First-principles data

CaNaO4Sb in P21/c by derived from HSE06, and from the study of self-trapping (r2SCAN, with the carrier's self-interaction removed) => theoretical band gap minus the self-trapped hole level depth 2.19 eV
H2KS3 in P1 by derived from HSE06, and from the study of self-trapping (r2SCAN+rVV10, with the carrier's self-interaction removed) => theoretical band gap minus the self-trapped hole level depth 1.60 eV
Br2I2MgNa2 in Cmmm by derived from HSE06, and from the study of self-trapping (r2SCAN+rVV10, with the carrier's self-interaction removed) => theoretical band gap minus the self-trapped hole level depth 3.25 eV
Li2O2 in P-62m by derived from HSE06, and from the study of self-trapping (r2SCAN, with the carrier's self-interaction removed) => theoretical band gap minus the self-trapped hole level depth 1.59 eV
ordered Cs0.5K1.5SnCl4 in P1 by derived from HSE06, and from the study of self-trapping (r2SCAN+rVV10, with the carrier's self-interaction removed) => theoretical band gap minus the self-trapped hole level depth 1.90 eV
F25Li2Mg22N7 in Amm2 by derived from HSE06, and from the study of self-trapping (r2SCAN+rVV10, with the carrier's self-interaction removed) => theoretical band gap minus the self-trapped hole level depth 2.35 eV
FMgO4Tc in C2/c by derived from HSE06, and from the study of self-trapping (r2SCAN+rVV10, with the carrier's self-interaction removed) => theoretical band gap minus the self-trapped hole level depth 2.87 eV
Cs6Ta5NbBrF35 in P1 by derived from HSE06, and from the study of self-trapping (r2SCAN+rVV10, with the carrier's self-interaction removed) => theoretical band gap minus the self-trapped hole level depth 1.17 eV
Ba3NbO9V in P1 by derived from HSE06, and from the study of self-trapping (r2SCAN, with the carrier's self-interaction removed) => theoretical band gap minus the self-trapped hole level depth 2.60 eV
K2C2O4·H2O in C2/c by derived from HSE06, and from the study of self-trapping (r2SCAN, with the carrier's self-interaction removed) => theoretical band gap minus the self-trapped hole level depth 1.97 eV
Li2CuPO4 in Pmn21 by derived from HSE06, and from the study of self-trapping (r2SCAN, with the carrier's self-interaction removed) => theoretical band gap minus the self-trapped hole level depth 2.03 eV
Ca4Na6O26S6 in P3 by derived from HSE06, and from the study of self-trapping (r2SCAN, with the carrier's self-interaction removed) => theoretical band gap minus the self-trapped hole level depth 2.08 eV
AlLa4LiO8 in Cmmm by derived from HSE06, and from the study of self-trapping (r2SCAN, with the carrier's self-interaction removed) => theoretical band gap minus the self-trapped hole level depth 2.05 eV
palmierite-type Ba3Nb2O8 in R-3m by derived from HSE06, and from the study of self-trapping (r2SCAN, with the carrier's self-interaction removed) => theoretical band gap minus the self-trapped hole level depth 3.53 eV
ferroelastic K1.5Na0.5SeO4 by derived from HSE06, and from the study of self-trapping (r2SCAN, with the carrier's self-interaction removed) => theoretical band gap minus the self-trapped hole level depth 3.53 eV
NaCaVO4 in Cmcm by derived from HSE06, and from the study of self-trapping (r2SCAN, with the carrier's self-interaction removed) => theoretical band gap minus the self-trapped hole level depth 3.54 eV
Ba2KNbO6 in Pnma by derived from HSE06, and from the study of self-trapping (r2SCAN, with the carrier's self-interaction removed) => theoretical band gap minus the self-trapped hole level depth 1.37 eV
BiMg2O6V in Cmcm by derived from HSE06, and from the study of self-trapping (r2SCAN+rVV10, with the carrier's self-interaction removed) => theoretical band gap minus the self-trapped hole level depth 2.70 eV
K2Mo2O7 in P-1 by derived from HSE06, and from the study of self-trapping (r2SCAN, with the carrier's self-interaction removed) => theoretical band gap minus the self-trapped hole level depth 2.31 eV
(NH4)2Cd(NH3)2(C2O4)Cl2 in P-1 by derived from HSE06, and from the study of self-trapping (r2SCAN+rVV10, with the carrier's self-interaction removed) => theoretical band gap minus the self-trapped hole level depth 1.50 eV
elpasolite Br6Cs2NaSc in Fm-3m by derived from HSE06, and from the study of self-trapping (r2SCAN+rVV10, with the carrier's self-interaction removed) => theoretical band gap minus the self-trapped hole level depth 2.59 eV
Ge5Na3O14Sb in P321 by derived from HSE06, and from the study of self-trapping (r2SCAN, with the carrier's self-interaction removed) => theoretical band gap minus the self-trapped hole level depth 1.28 eV